{"formula": "hexagonal gallium nitride", "case": "calcium-cadmium pair (Ca_Ga–Cd_Ga), charge -1, spin 1/2, about Cs symmetry, nucleus: Ca with 4 N at 2.21 to 2.25 Å, part of the defect, 2.24 Å from the atom with the most spin", "xc": "r²SCAN on HSE06 geometries", "quadrupole coupling eQVzz/h of ⁴³Ca [MHz]": -1.94, "net spin on the atom (in its Voronoi cell) [electrons]": 0.031}
{"formula": "indium phosphide", "sg": "F-43m", "case": "ordered substitutional alloy with Te occupying 1/8 of the P sites, neutral In8P7Te cell of symmetry F-43m, in tension along [111], other stresses relaxed", "xc": "DFT-r2SCAN", "volume change (at 15% tensile strain) [%]": 8.6, "volume change (at 16.7% tensile strain) [%]": 10.0, "volume change (at 17.5% tensile strain) [%]": 10.8, "volume change (at 18.8% tensile strain) [%]": 12.1, "volume change (at 20% tensile strain) [%]": 13.6}
{"formula": "I adatom on N(CH3)2-precovered, Si-terminated NbSi2(10-12) (3.9 N(CH3)2 per nm²)", "case": "1.53 nm² cell", "xc": "rev-vdW-DF2", "shortest bond from adsorbate I to surface Si [Å]": 2.77, "shortest bond from adsorbate I to surface Nb [Å]": 2.95}
{"formula": "Ca-Sn codoped zincblende AlN with 8.33% and 8.33% of the cations replaced, respectively", "case": "stress-free, one quasi-random Al40Ca4Sn4N48 cell", "xc": "r²SCAN+rVV10", "effective coordination number of N": 3.7, "mean bond length of N [Å]": 1.917}
{"formula": "adsorbate-free Mo(110)", "case": "band of the Al-C stretch of CH3 bonded to Al (mixed with the rock of CH3 bonded to Al; one mode per cell) at the reacting site after the step AlMe2(OiPr) → AlMe(OiPr)* + Me*, 1.1 nm² cell", "xc": "DFT-PBEsol", "remark": "the product may have lower forms", "mean length of the stretching bonds [Å]": 1.966}
{"formula": "a bilayer of GaSe-type In2SeTe (Se-In-In-Te from the bottom) in AbbA BaaB stacking", "case": "sites lettered from the bottom, anions in capitals", "xc": "r²SCAN+rVV10", "remark": "not checked against measurements", "electrostatic potential step (vacuum above minus below) [mV]": 504.5, "electron transfer from the lower layer to the upper [×10¹² cm⁻²]": 2.03}
{"formula": "Hf at the Σ13 (320)[001] STGB in fcc Cu", "case": "substituting on the most compressed Cu site, one solute atom per 0.69 nm²", "xc": "DFT-r2SCAN", "remark": "this method missed its lab check", "segregation energy from a substitutional site in bulk Cu (negative if bound) [eV]": 0.16}
{"formula": "HZO", "sg": "Pc", "case": "aluminum-carbon pair (Al_Hf–C_O), polar orthorhombic phase, Hf and Zr in alternate (001) planes, charge +3, at a 3-fold site of O, C1 symmetry", "xc": "RPBE at r²SCAN's lattice", "mean distance from C to 2 O neighbours (for the defect's C) [Å]": 1.305, "mean distance from Al to 3 O neighbours (for the defect's Al) [Å]": 1.841}
{"formula": "an O vacancy near the interface of Al2O3 on Al0.25Ga0.75N(0001)", "case": "1.7 Å into the amorphous Al2O3 from interface 2, the N face, (000-1), of Al0.25Ga0.75N against Al2O3, total charge +1, reaction: H in the O vacancy → the vacancy + H on a nearby anion", "xc": "r²SCAN + transition-state theory with a kT/h prefactor", "remark": "one path at one site in one model; a higher saddle may be missing; not checked against measurements", "log10 of the zero-point-corrected forward rate per second (at 125 °C)": -30.7, "log10 of the zero-point-corrected forward rate per second (at 400 °C)": -12.7}
{"formula": "amorphous InGaO_x (In/Ga = 2/1)", "case": "Ga atom (bonded to 4 O; 3.18 Å from the defect) at interstitial H (charge -1; as H on metal; nearest metals In at 1.9 Å, In at 2.0 Å, In at 2.3 Å, Ga at 3.2 Å and In at 3.3 Å)", "xc": "DFT-r2SCAN", "remark": "such values missed their lab check; a learned potential made the glass; usually not the lowest form at this charge", "quadrupole coupling C_Q of ⁷¹Ga [MHz]": 12.8, "field-gradient asymmetry η": 0.66}
{"formula": "Fe2O3(01-12) (α phase, bare surface)", "case": "reaction Fe* + Hhfac(g) → Fe(hfac)* + H* (on O) at a top Fe atom (originally bonded to 5 O), 1.35 nm² cell", "xc": "HSE06-D3(BJ)//r²SCAN+rVV10", "remark": "not checked against measurements", "reaction energy of the ligand's uptake [eV]": -2.29}
{"formula": "iridium", "sg": "Fm-3m", "case": "(111) cleavage through a layer of interstitial He, 3.91 He per nm² or 1 per 4 primitive cells of the plane, neutral cell, cut between atomic planes 2.22 Å apart", "xc": "DFT-r2SCAN", "traction (at a rigid opening of 0.25 Å) [GPa]": 19.7, "traction (at a rigid opening of 0.45 Å) [GPa]": 22.3, "traction (at a rigid opening of 0.65 Å) [GPa]": 20.4, "traction (at a rigid opening of 0.9 Å) [GPa]": 16.2, "traction (at a rigid opening of 1.4 Å) [GPa]": 8.90, "traction (at a rigid opening of 2.2 Å) [GPa]": 3.05}
{"formula": "W atom dissolved interstitially in amorphous GeS2", "case": "charge +4, Fermi level at mid-gap, mean over cells' lowest sites", "xc": "HSE06 on r²SCAN geometries", "remark": "not checked against measurements; a learned potential made the glass; the guest binds to a flaw of the glass in some cells", "solution energy (against a free W atom) [eV]": -3.11}
{"formula": "aluminum fluoride", "case": "fluorine recoil atom, α-AlF3 structure, bonded to 2 Al, 176-atom cell at 0 K, kicked about 3° off the line of one of its bonds, away from that neighbour, 29° from pointing at a bonded neighbour, 57° from the c axis, on a line that passes 0.8 Å from the F atom 5.0 Å ahead, one trajectory after a recoil of 39.1 eV", "xc": "RPBE on r²SCAN geometries", "remark": "not checked against measurements", "energy stored in the relaxed damage [eV]": 5.52}
{"formula": "6-cation-layer rutile (P42/mnm) TiO2(110) slab in vacuum", "case": "2×1 cell, bare, doped with 1 Sr for Ti and 1 O vacancy per 38 Å² cell, dopants in the second cation layer", "xc": "LDA on r²SCAN+rVV10 geometries", "remark": "not checked against measurements", "solution energy (taking up rock-salt SrO and giving off rutile TiO2) [eV per Sr]": 0.693, "change on doping in the vacuum-level step (face near the dopants minus far face) [eV]": 0.32}
{"formula": "pristine Si-O bond near the interface of a monoclinic HfO2(001) layer on amorphous SiO2", "case": "0.6 Å into the amorphous SiO2 from interface 1, total charge 0, reaction: Si-O + a free H atom → Si• + H-O", "xc": "RPBE", "remark": "one path at one site in one model; the bonds that change differ from those named; not checked against measurements", "forward barrier [eV]": 0.68, "reverse barrier [eV]": 0.84, "reaction energy (final less initial state) [eV]": -0.15}
{"formula": "bare Ge(100), with buckled dimers (p(2×2))", "case": "band of the rock of CH3 bonded to C (mixed with the rock of CH3 bonded to N; C-C stretch of CH3 bonded to C; the highest in wavenumber of 3 such; 5 modes per cell) at the reacting site after the step Hf(NEtMe)4 → Hf(NEtMe)3* + NEtMe*, 1.3 nm² cell", "xc": "DFT-PBEsol", "remark": "not checked against measurements; another conformer than in r2SCAN+rVV10; the product may have lower forms; rough, from few k-points", "infrared intensity (per cell, summed over both in-plane directions) [km/mol]": 100}
{"formula": "α-cristobalite SiO2(101) with 4.9 F per nm²", "case": "Zr atom (in C9H17N2Zr; bonded to 2 N and 5 C, and to F of the surface) of reacted ZrCp(NMe2)3 (split into C9H17FN2Zr (with F from the slab, with no bond to the surface) and C2H6N (on Si)), coverage 0.61 per nm²", "xc": "r²SCAN ΔSCF on r²SCAN+rVV10 geometries", "remark": "its lab check passed, but had no case like this; its calibration, in a metal, may not carry over; other products may be lower; less sure for a transition metal in a compound", "core-level Zr 3d5/2 binding energy (from the vacuum level of the adsorbate-free surface, calibrated to one measured line) [eV]": 186.44}
{"formula": "hydrolysis of GeH(OH)2–SiH3 (a cluster mimicking SiGe) at the Ge–Si bond promoted by H3PO4(aq)", "case": "3 further explicit waters, etchant at 1 mol/L, direct path with no adduct", "xc": "ωB97M-V/SMD//B3LYP-D4", "remark": "this method missed its lab check; ωB97M-V's barriers for Ge and SiGe are far above those from measured etch rates", "Gibbs energy barrier at 25 °C (largest rise from the reactants or any minimum reached first) [kJ/mol]": 165.7, "log10 of the Eyring rate per bond in s⁻¹ (25 °C, 1 mol/L of etchant)": -16.2, "log10 of the second-order Eyring rate constant per bond in L mol⁻¹ s⁻¹ (25 °C, dilute limit)": -16.2}
{"formula": "Co diffusion along the coincidence interface of Ir(111) with Ti-terminated TiN(111)", "case": "matched at 16:13 surface cells, rotated by 13.9°, TiN strained by 0.8% and 0.8%", "xc": "DFT-r2SCAN", "remark": "this method missed its lab check; an idealized interface", "energy of the substitutional Co above the most stable state of Co there [eV]": 0.00, "energy of the pair of substitutional Co and a vacancy on Ir sites above the most stable state of Co there [eV]": 1.31}
{"formula": "sphalerite zinc selenide", "case": "iron at the zinc position (Fe_Zn), in its lowest form at each charge", "xc": "DFT-HSE06", "remark": "not checked against measurements", "isotropic principal value of the elastic dipole (positive if it expands the crystal) (charge 0) [eV]": 0.7}
{"formula": "the aqueous cleavage of the Ti-O bond of TiF3-OSi(OH)3 (a cluster model of a silicate of Ti) by water", "case": "3 further explicit waters, in pure water, hydrolysis", "xc": "LC-ωPBE-D3(BJ)/SMD//B3LYP-D4", "remark": "this method missed its lab check; the change with temperature is unreliable; rough, as its top isn't a saddle; the metal has fewer neighbors than in many solids, so may react far more easily than its film; the metal may hold too few waters; ωB97M-V's barriers on metals are below measured ones; forms with a further bridge, which can be much lower, were left out", "log10 of the Eyring rate per bond in s⁻¹ (80 °C, in pure water)": 7.7, "log10 of the Eyring rate per bond in s⁻¹ (160 °C, in pure water)": 8.8}
{"formula": "pseudomorphic Al0.25Ga0.75N/GaN(0001)", "case": "Ga atom (bonded to 3 N at 1.93 to 1.94 Å; 2.0 Å from the defect's centre; 1.6 Å into the Al0.25Ga0.75N from the interface at the Ga face (0001) of GaN) at an N vacancy (charge +1; 1.0 Å into the Al0.25Ga0.75N from the interface at the Ga face (0001) of GaN) in a stack", "xc": "r²SCAN ΔSCF on HSE06 geometries", "remark": "atoms' shifts narrowly missed their lab check; one small model of the interface; the alloy is an ordered stand-in; includes this model's interface dipole", "core-level Ga 2p binding-energy shift (relative to the mean line inside the GaN without the defect) [eV]": 0.67}
{"formula": "SiH3SiH2SiH2 adsorbed on the Si-terminated Mo3Si(110) surface pre-covered by 14.8 F nm⁻²", "case": "1.35 nm² cell", "xc": "rev-vdW-DF2", "remark": "the surface itself rearranges; the layer rearranges into a lower form than its reference; the layer has a lower arrangement that the search missed; may include a further rebuilding of the surface", "shortest bond from adsorbate Si to surface Si [Å]": 2.62, "shortest bond from adsorbate Si to surface Mo [Å]": 2.67, "shortest bond from adsorbate H to surface Mo [Å]": 1.88, "longest Si-H bond length within the adsorbate [Å]": 1.64, "longest Si-Si bond length within the adsorbate [Å]": 2.37}
{"formula": "hydrogenated amorphous silicon carbide (a-SiC:H, 42 at.% H, Si40C44H60 cell)", "case": "reaction Si-C + HBr → Si-Br + H-C of one molecule with one Si-C bond, at one 1.92 Å bond picked as typical, with the attacked Si bonded to 4 C, and the leaving C to 2 H and 2 Si at angles of 103°, 109° and 120° to the bond", "xc": "r²SCAN+rVV10", "remark": "the glass is a bond-switching model; other bonds change too; the highest of 2 saddles; a higher saddle may lie on the way", "zero-point correction to the transition-state energy (relative to the free gas and the empty glass) [eV]": 0.02}
{"formula": "F-43m BP containing 6.7×10²⁰ cm⁻³ of Ge_B defects (1.56% of B sites)", "case": "periodic array of neutral dopants, at the undoped r2SCAN lattice, no spin-orbit coupling", "xc": "LAK on r²SCAN geometries", "remark": "not checked against measurements", "dopant scattering potential for electrons (rms matrix element times cell volume, between states 0.69 Å⁻¹ apart and 0.04 eV from the band edge) [eV Å³]": 10}
{"formula": "amorphous InGaO_x (In/Ga = 1/5)", "case": "O atom (bonded to 1 In and 2 Ga at 1.84 to 2.10 Å), defect-free, quenched sample 6", "xc": "HSE06 on r²SCAN geometries", "remark": "such values missed their lab check; a learned potential made the glass", "quadrupole coupling C_Q of ¹⁷O [MHz]": 5.35}
{"formula": "the reaction Al(N(CH3)3)* → Al* + N(CH3)3* on Al-terminated NiAl(100)", "xc": "optB88-vdW//rev-vdW-DF2", "remark": "this method puts whole depositions too far uphill", "reaction energy (each species adsorbed separately) [eV]": 0.00}
{"formula": "ferroelectric lithium niobate", "sg": "R3c", "case": "cerium at the lithium position (Ce_Li)", "xc": "DD-RSH-CAM", "remark": "less sure for a partly filled d or f shell; not checked against measurements", "transition level below conduction band (+2/+1) [eV]": 1.08}
{"formula": "gas-phase dissociative electron attachment e⁻ + IrCp(NCMe) → IrCp⁻ + MeCN", "case": "NCMe: acetonitrile", "xc": "ωB97M-V//ωB97X-D3(BJ)", "remark": "not checked against measurements", "thermochemical threshold energy at 0 K [eV]": 1.83}
{"formula": "the reaction Ti(N(CH3)2)4* → Ti(N(CH3)2)3* + N(CH3)2* on Si-terminated C54-TiSi2(111) precovered with 13.2 H per nm²", "case": "1.82 nm² cell", "xc": "rev-vdW-DF2", "remark": "this method missed its lab check on clean surfaces' barriers; the layer has a lower arrangement that the search missed; the surface itself rearranges; counts from the reactant's rearranged layer; the top may be too high, as its layer is in a higher form than the reactant's; the search may have missed a lower arrangement of the layer; may include a further rebuilding of the surface", "energy of the transition state less that on the clean surface, both relative to the gas [eV]": 1.25}
{"formula": "zinc telluride", "sg": "F-43m", "case": "germanium at the zinc position (Ge_Zn), in its lowest form at each charge", "xc": "DFT-HSE06", "remark": "not checked against measurements", "isotropic principal value of the elastic dipole (positive if it expands the crystal) (charge +1, Fermi level at the valence band top) [eV]": 4.2}